Simulation summary

Crystal  Case  Method  Remark  Result
non-crystalline In-Ga oxide of metal composition In:Ga = 3:1  Ga atom (bonded to 5 O at 1.89 to 2.00 Å), melt-quench model no. 1, without defects  r²SCAN with semicore states  such values missed their lab check; a learned potential made the glass; the sign means little, as η is near 1  ⁷¹Ga quadrupole coupling C_Q (eQV_zz/h) 25.8 MHz
In-Ga-Zn oxide (amorphous, 1:2:1 metal atomic ratio)  Ga atom (bonded to 4 O at 1.83 to 1.89 Å) (the lower in coupling of 2 such), melt-quench model no. 4, without defects  r²SCAN with semicore states  such values missed their lab check; a learned potential made the glass  ⁷¹Ga quadrupole coupling C_Q (eQV_zz/h) -17.3 MHz
amorphous InGaZnO4  Ga atom (bonded to 4 O; 3.25 Å from the defect) at interstitial H (charge +1; as a hydroxyl; nearest metals Zn at 2.4 Å, Zn at 2.5 Å, Zn at 2.6 Å, In at 2.7 Å and Zn at 2.9 Å)  DFT (r2SCAN)  such values missed their lab check; a learned potential made the glass; includes a lasting rearrangement of the glass  ⁷¹Ga quadrupole coupling C_Q (eQV_zz/h) 16.3 MHz; asymmetry ηQ of the quadrupole coupling tensor 0.86
non-crystalline Ga-Zn oxide of metal composition Ga:Zn = 1:1  Ga atom (bonded to 4 O at 1.76 to 1.96 Å), melt-quench model no. 2, without defects  DFT (r2SCAN)  such values missed their lab check; a learned potential made the glass  ⁷¹Ga quadrupole coupling C_Q (eQV_zz/h) 26.8 MHz; asymmetry ηQ of the quadrupole coupling tensor 0.66
In-Ga-Zn oxide (amorphous, 1:1:4 metal atomic ratio)  Ga atom (bonded to 4 O; 3.47 Å from the defect) at an O vacancy (charge 0; the missing O was bonded to 2 Ga and 1 Zn; nearest metals Ga at 1.4 Å, Ga at 1.6 Å, Zn at 1.7 Å, Ga at 3.1 Å and Ga at 3.5 Å)  DFT (r2SCAN)  such values missed their lab check; a learned potential made the glass  ⁷¹Ga quadrupole coupling C_Q (eQV_zz/h) 33.0 MHz; asymmetry ηQ of the quadrupole coupling tensor 0.15
amorphous Ga-Zn oxide (Ga:Zn = 2:1)  Ga atom (bonded to 4 O; 1.84 Å from the defect) at an O vacancy (charge +2; the missing O was bonded to 2 Ga and 2 Zn; nearest metals Ga at 1.8 Å, Zn at 2.3 Å, Zn at 2.6 Å, Ga at 2.6 Å and Zn at 3.0 Å)  HSE06 on r²SCAN geometries  such values missed their lab check; a learned potential made the glass; includes a lasting rearrangement of the glass  ⁷¹Ga quadrupole coupling C_Q (eQV_zz/h) -17.4 MHz
In-Ga-Zn oxide (amorphous, 1:3:2 metal atomic ratio)  Ga atom (bonded to 4 O at 1.82 to 1.87 Å), melt-quench model no. 2, without defects  DFT (r2SCAN)  such values missed their lab check; a learned potential made the glass  ⁷¹Ga quadrupole coupling C_Q (eQV_zz/h) -6.7 MHz; asymmetry ηQ of the quadrupole coupling tensor 0.85
amorphous Ga-Zn oxide (Ga:Zn = 5:1)  Ga atom (bonded to 5 O at 1.86 to 2.00 Å), defect-free, quenched sample 2  r²SCAN with semicore states  such values missed their lab check; a learned potential made the glass  ⁷¹Ga quadrupole coupling C_Q (eQV_zz/h) 6.6 MHz
In-Ga-Zn oxide (amorphous, 3:1:1 metal atomic ratio)  Ga atom (bonded to 4 O; 3.93 Å from the defect) at an O vacancy holding one H (charge +1; as H on metal; the missing O was bonded to 2 In and 1 Ga; nearest metals Ga at 1.6 Å, In at 2.2 Å, In at 2.6 Å, In at 3.2 Å and In at 3.6 Å)  LAK on r²SCAN geometries  such values missed their lab check; a learned potential made the glass  ⁷¹Ga quadrupole coupling C_Q (eQV_zz/h) -18.2 MHz
amorphous Ga2O3  Ga atom (bonded to 4 O at 1.80 to 1.84 Å), melt-quench model no. 1, without defects  r²SCAN with semicore states  such values missed their lab check; a learned potential made the glass; the sign means little, as η is near 1  ⁷¹Ga quadrupole coupling C_Q (eQV_zz/h) 6.8 MHz
non-crystalline In-Ga oxide of metal composition In:Ga = 1:5  Ga atom (bonded to 4 O; to 5 O without the defect; 2.26 Å from the defect) at an O vacancy (charge 0; the missing O was bonded to 3 Ga; nearest metals Ga at 1.5 Å, Ga at 1.6 Å, Ga at 2.3 Å, In at 3.1 Å and Ga at 3.4 Å)  HSE06 on r²SCAN geometries  such values missed their lab check; a learned potential made the glass  ⁷¹Ga quadrupole coupling C_Q (eQV_zz/h) 22.6 MHz
In-Ga-Zn oxide (amorphous, 2:2:1 metal atomic ratio)  Ga atom (bonded to 6 O at 1.87 to 2.05 Å), melt-quench model no. 5, without defects  HSE06 on r²SCAN geometries  such values missed their lab check; a learned potential made the glass  ⁷¹Ga quadrupole coupling C_Q (eQV_zz/h) -18.3 MHz
In-Ga-Zn oxide (amorphous, 2:1:1 metal atomic ratio)  Ga atom (bonded to 4 O; 2.75 Å from the defect) at an O vacancy (charge +2; the missing O was bonded to 1 In and 2 Ga; nearest metals In at 2.1 Å, Ga at 2.6 Å, Ga at 2.7 Å, Zn at 3.2 Å and In at 3.3 Å)  DFT (r2SCAN)  such values missed their lab check; a learned potential made the glass  ⁷¹Ga quadrupole coupling C_Q (eQV_zz/h) -23.6 MHz; asymmetry ηQ of the quadrupole coupling tensor 0.36
amorphous In-Ga-Zn oxide (In:Ga:Zn = 2:1:3)  Ga atom (bonded to 4 O; 3.55 Å from the defect) at an O vacancy holding two H (charge 0; as two H on metals; the missing O was bonded to 1 In and 2 Zn; nearest metals Zn at 2.2 Å, In at 2.2 Å, Zn at 2.4 Å, In at 2.9 Å and Zn at 3.2 Å)  LAK on r²SCAN geometries  such values missed their lab check; a learned potential made the glass  ⁷¹Ga quadrupole coupling C_Q (eQV_zz/h) 15.6 MHz
In-Ga-Zn oxide (amorphous, 1:1:2 metal atomic ratio)  Ga atom (bonded to 4 O; 3.60 Å from the defect) at an O vacancy holding one H (charge +1; as H on metal; the missing O was bonded to 1 In, 1 Ga and 2 Zn; nearest metals Zn at 1.9 Å, Zn at 1.9 Å, In at 2.3 Å, Ga at 2.9 Å and Ga at 3.6 Å)  LAK on r²SCAN geometries  such values missed their lab check; a learned potential made the glass  ⁷¹Ga quadrupole coupling C_Q (eQV_zz/h) -18.0 MHz
In-Ga-Zn oxide (amorphous, 2:3:1 metal atomic ratio)  Ga atom (bonded to 5 O at 1.86 to 2.13 Å), melt-quench model no. 1, without defects  DFT (r2SCAN)  such values missed their lab check; a learned potential made the glass  ⁷¹Ga quadrupole coupling C_Q (eQV_zz/h) -21.2 MHz; asymmetry ηQ of the quadrupole coupling tensor 0.79
In-Ga-Zn oxide (amorphous, 3:1:2 metal atomic ratio)  Ga atom (bonded to 4 O; 3.54 Å from the defect) at an O vacancy (charge +2; the missing O was bonded to 2 In and 1 Ga; nearest metals In at 2.3 Å, In at 2.4 Å, Ga at 2.6 Å, Zn at 3.4 Å and Ga at 3.5 Å)  DFT (r2SCAN)  such values missed their lab check; a learned potential made the glass  ⁷¹Ga quadrupole coupling C_Q (eQV_zz/h) 10.5 MHz; asymmetry ηQ of the quadrupole coupling tensor 0.57
In-Ga-Zn oxide (amorphous, 2:1:2 metal atomic ratio)  Ga atom (with a share of the trapped electrons; neighbours O at 1.90, 1.93, 1.93 and 2.11 Å; nearest metal Zn at 2.52 Å; 1.67 Å from the defect) at an O vacancy (charge 0; the missing O was bonded to 1 In, 1 Ga and 2 Zn; nearest metals Zn at 1.5 Å, Ga at 1.7 Å, In at 1.9 Å, Zn at 2.6 Å and Zn at 3.6 Å)  HSE06 on r²SCAN geometries  such values missed their lab check; a learned potential made the glass  ⁷¹Ga quadrupole coupling C_Q (eQV_zz/h) 12.1 MHz; asymmetry ηQ of the quadrupole coupling tensor 0.77
non-crystalline In-Ga oxide of metal composition In:Ga = 1:1  Ga atom (bonded to 4 O; 3.51 Å from the defect) at an O vacancy holding one H (charge -1; as H on metal; the missing O was bonded to 2 In and 1 Ga; nearest metals Ga at 1.7 Å, In at 2.3 Å, In at 2.4 Å, Ga at 3.1 Å and In at 3.2 Å)  DFT (r2SCAN)  such values missed their lab check; a learned potential made the glass; metals trap two of the electrons, and in HSE06 such forms are almost never as stable as charge +1  ⁷¹Ga quadrupole coupling C_Q (eQV_zz/h) -19.1 MHz; asymmetry ηQ of the quadrupole coupling tensor 0.88
In-Ga-Zn oxide (amorphous, 10:1:1 metal atomic ratio)  Ga atom (bonded to 4 O at 1.79 to 1.87 Å), melt-quench model no. 2, without defects  DFT (r2SCAN)  such values missed their lab check; a learned potential made the glass  ⁷¹Ga quadrupole coupling C_Q (eQV_zz/h) -14.7 MHz; asymmetry ηQ of the quadrupole coupling tensor 0.84
In-Ga-Zn oxide (amorphous, 1:4:1 metal atomic ratio)  Ga atom (bonded to 4 O; 3.48 Å from the defect) at interstitial H (charge +1; as a hydroxyl; nearest metals In at 2.4 Å, Ga at 2.5 Å, Ga at 2.6 Å, Ga at 2.8 Å and Ga at 3.0 Å)  LAK on r²SCAN geometries  such values missed their lab check; a learned potential made the glass  ⁷¹Ga quadrupole coupling C_Q (eQV_zz/h) 12.1 MHz